Calculated properties

1. LaNiCuGa (space group R3m, no. 160): DFT-PBEsol elastic stiffness c13 57.05 GPa, elastic stiffness c33 114.5 GPa, elastic stiffness c44 24.12 GPa, Poisson's ratio (Voigt–Reuss–Hill average) 0.330, aggregate compressional wave velocity V$_P$ 4.220 km s⁻¹, shear sound speed (polycrystalline) 2.127 km s⁻¹
2. AuPt$_2$ (space group P$\bar{3}$m1, no. 164): DFT-PBEsol elastic stiffness c13 190.4 GPa, elastic stiffness c33 336.7 GPa, elastic stiffness c44 31.92 GPa, Poisson's ratio (Voigt–Reuss–Hill average) 0.400, aggregate compressional wave velocity V$_P$ 3.908 km s⁻¹, shear sound speed (polycrystalline) 1.595 km s⁻¹
3. TaNbMoAl (space group P4mm, no. 99): DFT-PBEsol elastic stiffness c13 151.6 GPa, elastic stiffness c33 262.6 GPa, elastic stiffness c44 93.16 GPa, isotropically averaged Drude plasma energy 4.112 eV, ab-plane unscreened plasma frequency 4.409 eV, intraband plasma frequency ω$_p$ (E ∥ c) 3.442 eV
4. SrZnOTe (space group P6$_3$mc, no. 186): DFT-PBEsol elastic stiffness c13 27.27 GPa, elastic stiffness c33 72.54 GPa, elastic stiffness c44 22.98 GPa, Poisson's ratio (Voigt–Reuss–Hill average) 0.285, aggregate compressional wave velocity V$_P$ 3.997 km s⁻¹, shear sound speed (polycrystalline) 2.192 km s⁻¹
5. HfLu$_2$Au (space group P4/mmm, no. 123): DFT-HSE06 elastic stiffness c13 55.37 GPa, elastic stiffness c33 121.1 GPa, elastic stiffness c44 43.93 GPa, Poisson's ratio (Voigt–Reuss–Hill average) 0.282, aggregate compressional wave velocity V$_P$ 3.211 km s⁻¹, shear sound speed (polycrystalline) 1.770 km s⁻¹
6. Cs$_2$Mg$_2$PBi (space group P4mm, no. 99): DFT-PBEsol elastic stiffness c13 10.84 GPa, elastic stiffness c33 24.03 GPa, elastic stiffness c44 10.20 GPa, Poisson's ratio (Voigt–Reuss–Hill average) 0.203, aggregate compressional wave velocity V$_P$ 2.850 km s⁻¹, shear sound speed (polycrystalline) 1.740 km s⁻¹
7. YZrN2 (space group R-3m): DFT-PBEsol elastic stiffness c13 125.9 GPa, elastic stiffness c33 414.1 GPa, elastic stiffness c44 170.1 GPa, isotropically averaged Drude plasma energy 6.207 eV, ab-plane unscreened plasma frequency 6.098 eV, intraband plasma frequency ω$_p$ (E ∥ c) 6.418 eV
8. GdAgO (space group P4/nmm, no. 129): DFT-r2SCAN elastic stiffness c13 45.01 GPa, elastic stiffness c33 102.5 GPa, elastic stiffness c44 15.23 GPa, largest single-site spin moment (m$_{max}$) 6.840 μB, Poisson's ratio (Voigt–Reuss–Hill average) 0.323, aggregate compressional wave velocity V$_P$ 3.698 km s⁻¹
9. B$_2$CSe (space group I$\bar{4}$2d, no. 122): DFT-PBEsol elastic stiffness c13 108.6 GPa, elastic stiffness c33 407.8 GPa, elastic stiffness c44 213.8 GPa, Poisson's ratio (Voigt–Reuss–Hill average) 0.147, aggregate compressional wave velocity V$_P$ 9.609 km s⁻¹, shear sound speed (polycrystalline) 6.180 km s⁻¹
10. SrMg$_5$P$_4$ (space group P$\bar{3}$m1, no. 164): SG4 elastic stiffness c13 33.01 GPa, elastic stiffness c33 102.4 GPa, elastic stiffness c44 40.61 GPa, Poisson's ratio (Voigt–Reuss–Hill average) 0.259, aggregate compressional wave velocity V$_P$ 6.409 km s⁻¹, shear sound speed (polycrystalline) 3.657 km s⁻¹
11. CaB$_2$GeO$_6$ (space group R$\bar{3}$, no. 148): DFT (LDA) elastic stiffness c13 92.65 GPa, elastic stiffness c33 169.9 GPa, elastic stiffness c44 58.36 GPa, Poisson's ratio (Voigt–Reuss–Hill average) 0.285, aggregate compressional wave velocity V$_P$ 7.998 km s⁻¹, shear sound speed (polycrystalline) 4.385 km s⁻¹
12. Zn$_2$SnSe$_4$ (space group I$\bar{4}$, no. 82): DFT-PBEsol elastic stiffness c13 28.10 GPa, elastic stiffness c33 56.35 GPa, elastic stiffness c44 29.20 GPa, Poisson's ratio (Voigt–Reuss–Hill average) 0.259, aggregate compressional wave velocity V$_P$ 3.561 km s⁻¹, shear sound speed (polycrystalline) 2.030 km s⁻¹
13. Ga$_4$Se$_3$S (space group P6$_3$mc, no. 186): HSE06+D3(BJ) elastic stiffness c13 12.82 GPa, elastic stiffness c33 47.16 GPa, elastic stiffness c44 12.71 GPa, Poisson's ratio (Voigt–Reuss–Hill average) 0.241
14. BGa$_3$Al$_4$N$_8$ (space group P3m1, no. 156): DFT-PBEsol elastic stiffness c13 107.6 GPa, elastic stiffness c33 421.6 GPa, elastic stiffness c44 95.10 GPa, Poisson's ratio (Voigt–Reuss–Hill average) 0.344, hardness (Vickers, empirical estimate) 10.82 GPa, aggregate compressional wave velocity V$_P$ 8.226 km s⁻¹
15. HfPtPdZn (space group I$\bar{4}$m2, no. 119): DFT-PBEsol elastic stiffness c13 167.9 GPa, elastic stiffness c33 277.7 GPa, elastic stiffness c44 77.17 GPa, isotropically averaged Drude plasma energy 2.094 eV, ab-plane unscreened plasma frequency 2.493 eV, intraband plasma frequency ω$_p$ (E ∥ c) 0.856 eV
16. CsLuSeTe (space group R3m, no. 160): DFT-PBEsol elastic stiffness c13 21.61 GPa, elastic stiffness c33 71.08 GPa, elastic stiffness c44 23.32 GPa, Poisson's ratio (Voigt–Reuss–Hill average) 0.246, aggregate compressional wave velocity V$_P$ 3.138 km s⁻¹, shear sound speed (polycrystalline) 1.821 km s⁻¹
17. Ba4CaTe5 (space group R-3m): optB88-vdW elastic stiffness c13 25.47 GPa, elastic stiffness c33 54.07 GPa, elastic stiffness c44 28.91 GPa, Poisson's ratio (Voigt–Reuss–Hill average) 0.254, aggregate compressional wave velocity V$_P$ 3.531 km s⁻¹, shear sound speed (polycrystalline) 2.028 km s⁻¹
18. ZnScAsSe (space group R3m, no. 160): DFT-PBEsol elastic stiffness c13 45.75 GPa, elastic stiffness c33 106.6 GPa, elastic stiffness c44 6.18 GPa, Poisson's ratio (Voigt–Reuss–Hill average) 0.403, aggregate compressional wave velocity V$_P$ 4.076 km s⁻¹, shear sound speed (polycrystalline) 1.643 km s⁻¹
19. NbCoPdSi$_2$ (space group I$\bar{4}$m2, no. 119): DFT-PBEsol elastic stiffness c13 153.1 GPa, elastic stiffness c33 353.1 GPa, elastic stiffness c44 65.64 GPa, largest single-site spin moment (m$_{max}$) 0.202 μB, Poisson's ratio (Voigt–Reuss–Hill average) 0.330, aggregate compressional wave velocity V$_P$ 6.375 km s⁻¹
20. LiCdPO$_4$ (space group I$\bar{4}$, no. 82): DFT-PBEsol elastic stiffness c13 52.53 GPa, elastic stiffness c33 73.93 GPa, elastic stiffness c44 26.50 GPa, Poisson's ratio (Voigt–Reuss–Hill average) 0.348, aggregate compressional wave velocity V$_P$ 4.790 km s⁻¹, shear sound speed (polycrystalline) 2.314 km s⁻¹
21. HfRhCuZn (space group I$\bar{4}$m2, no. 119): DFT-HSE06 elastic stiffness c13 139.3 GPa, elastic stiffness c33 223.4 GPa, elastic stiffness c44 72.36 GPa, Poisson's ratio (Voigt–Reuss–Hill average) 0.375
22. NaInS$_2$ (space group R3m, no. 160): DFT-PBEsol elastic stiffness c13 20.99 GPa, elastic stiffness c33 94.36 GPa, elastic stiffness c44 12.51 GPa, Poisson's ratio (Voigt–Reuss–Hill average) 0.303, aggregate compressional wave velocity V$_P$ 4.527 km s⁻¹, shear sound speed (polycrystalline) 2.408 km s⁻¹
23. Cd3Zn2Te5 (space group I-4m2): DFT-PBEsol elastic stiffness c13 37.82 GPa, elastic stiffness c33 60.33 GPa, elastic stiffness c44 22.48 GPa, Poisson's ratio (Voigt–Reuss–Hill average) 0.332, aggregate compressional wave velocity V$_P$ 3.407 km s⁻¹, shear sound speed (polycrystalline) 1.708 km s⁻¹
24. BeCd$_2$STe$_2$ (space group I$\bar{4}$m2, no. 119): DFT-PBEsol elastic stiffness c13 44.58 GPa, elastic stiffness c33 76.71 GPa, elastic stiffness c44 27.76 GPa, Poisson's ratio (Voigt–Reuss–Hill average) 0.325, aggregate compressional wave velocity V$_P$ 3.883 km s⁻¹, shear sound speed (polycrystalline) 1.976 km s⁻¹